Compound; Space group; Case; Functional; Remark; Result
B3Mo; No. 166; biaxially strained by +2.4% in the (0001) plane, cell otherwise fixed; SCAN; -; density of states within about 0.2 eV of the Fermi level 0.113 states/eV per atom
CMo2N3Ti2; No. 44; -; HSE06; -; density of states within about 0.2 eV of the Fermi level 0.418 states/eV per atom
Hf2TaNbGe2; Immm; +1.5% shear strain between [001] and [010]; HSEsol+SOC; -; density of states within about 0.2 eV of the Fermi level 0.341 states/eV per atom
Ti2Si; P4/nmm; -; BEEF-vdW; -; density of states within about 0.2 eV of the Fermi level 0.936 states/eV per atom
Al3La2Zn; No. 166; constrained to the Sc2ZnAl3 lattice; HISS; -; density of states within about 0.2 eV of the Fermi level 0.336 states/eV per atom
Ga2LaSc2; No. 139; -; SG4; -; density of states within about 0.2 eV of the Fermi level 0.845 states/eV per atom
GaNV2; No. 166; -; r²SCAN+D3(BJ)-ATM; -; "density of states within about 0.2 eV of the Fermi level 0.937 states/eV per atom; mean Fermi velocity 3.191 10⁵ m/s"
SrCaRh2Ge2; P4mm; -; HSE06; -; density of states within about 0.2 eV of the Fermi level 0.478 states/eV per atom
Al3IrPt2; No. 65; constrained to the IrCu2Al3 lattice; LDA; -; density of states within about 0.2 eV of the Fermi level 0.448 states/eV per atom
BePbSb2; No. 122; biaxially strained by -1% in the (100) plane; PBEsol; -; "density of states within about 0.2 eV of the Fermi level 0.151 states/eV per atom; energy relative to the unstrained cell 1.206 meV/atom; mean in-plane stress, positive in tension -0.681 GPa"
Fe2Pr; No. 227; -; PBEsol; doubtful; "density of states within about 0.2 eV of the Fermi level 2.354 states/eV per atom; spin polarisation near the Fermi level -72.07 %; largest spin moment on one atom 1.923 μB"
Ga2PdSrZn; No. 119; -; PBEsol; -; "density of states within about 0.2 eV of the Fermi level 0.551 states/eV per atom; Drude plasma energy (mean over directions) 5.558 eV; Drude plasma energy (in the basal plane) 5.479 eV; Drude plasma energy (along c) 5.713 eV; resistivity times mean free path, ρλ (mean over directions) 11.32 10⁻¹⁶ Ω m²; resistivity times mean free path, ρλ (in the basal plane) 10.78 10⁻¹⁶ Ω m²"
Heusler Cu2GaSc; No. 225; -; HSE06; -; "density of states within about 0.2 eV of the Fermi level 0.251 states/eV per atom; mean Fermi velocity 7.770 10⁵ m/s"
LaYAgMg; P4mm; -; TPSS; -; "density of states within about 0.2 eV of the Fermi level 1.055 states/eV per atom; mean Fermi velocity 2.452 10⁵ m/s"
MoSiB4; P6/mmm; -; OFR2; -; density of states within about 0.2 eV of the Fermi level 0.471 states/eV per atom
CoMo4Nb; No. 35; biaxially strained by +2.4% in the (001) plane; LDA; -; density of states within about 0.2 eV of the Fermi level 0.777 states/eV per atom
B3Cr; No. 166; -; LAK; -; density of states within about 0.2 eV of the Fermi level 0.189 states/eV per atom
AgRe3; No. 65; -; LDA; -; "density of states within about 0.2 eV of the Fermi level 0.741 states/eV per atom; mean Fermi velocity 5.621 10⁵ m/s"
Ce2O2Se; No. 164; -; r2SCAN; -; "density of states within about 0.2 eV of the Fermi level 0.784 states/eV per atom; spin polarisation near the Fermi level 99.93 %; largest spin moment on one atom 0.855 μB"
AuRhZnZr; No. 119; -; PBEsol; doubtful: the average over energy may be far from the value at the Fermi level itself, and can even change the other way; density of states within about 0.2 eV of the Fermi level 0.587 states/eV per atom
InNiZr2; No. 123; -; HSE06; doubtful; density of states within about 0.2 eV of the Fermi level 0.810 states/eV per atom
ZrV2S2Se4; C2; -; r²SCAN+rVV10; -; "density of states within about 0.2 eV of the Fermi level 0.411 states/eV per atom; spin polarisation near the Fermi level 70.12 %; shear modulus (Hill average) 23.71 GPa; Young's modulus (Hill average) 59.10 GPa; largest spin moment on one atom 1.327 μB; Poisson's ratio (Hill average) 0.246"
TiWGe2Si2; C2; -; LDA; -; density of states within about 0.2 eV of the Fermi level 0.357 states/eV per atom
L12 Pt3Ag; Pm-3m; -; WC+SOC; doubtful; density of states within about 0.2 eV of the Fermi level 0.989 states/eV per atom
MgPt2Si; No. 139; -; SCAN+rVV10; -; "density of states within about 0.2 eV of the Fermi level 0.507 states/eV per atom; mean Fermi velocity 4.859 10⁵ m/s"
BiF2Sr2; No. 139; -; PBEsol; -; density of states within about 0.2 eV of the Fermi level 0.147 states/eV per atom
Hf2PS2; R-3m; -; r²SCAN+D3(BJ); -; density of states within about 0.2 eV of the Fermi level 0.304 states/eV per atom
CuGe4Ni; No. 166; -; HSE06; -; "density of states within about 0.2 eV of the Fermi level 0.286 states/eV per atom; elastic constant C11 138.0 GPa; elastic constant C12 79.60 GPa; elastic constant C13 103.2 GPa; elastic constant C33 86.61 GPa; elastic constant C44 13.48 GPa"
Mn2Sb2Sr; No. 164; biaxially strained by -2% in the (0001) plane; r2SCAN; "not the ground state; doubtful: it relaxed to a cell whose proportions differ from the given one's by over 8%"; "density of states within about 0.2 eV of the Fermi level 0.299 states/eV per atom; spin polarisation near the Fermi level -56.23 %; largest spin moment on one atom 4.542 μB; energy relative to the unstrained cell 7.288 meV/atom; mean in-plane stress, positive in tension -1.941 GPa"
AgPdY2; No. 123; biaxially strained by -2% in the (110) plane; PBEsol; doubtful; "density of states within about 0.2 eV of the Fermi level 0.778 states/eV per atom; mean Fermi velocity 4.673 10⁵ m/s"
B2 AlRu; -; biaxially strained by -1.5% in the (110) plane; HSE06; -; "density of states within about 0.2 eV of the Fermi level 0.601 states/eV per atom; mean Fermi velocity 6.923 10⁵ m/s; energy relative to the unstrained cell 8.284 meV/atom; mean in-plane stress, positive in tension -6.865 GPa"
MgCu2In; P4/mmm; -; WC; -; "density of states within about 0.2 eV of the Fermi level 0.283 states/eV per atom; mean Fermi velocity 10.21 10⁵ m/s"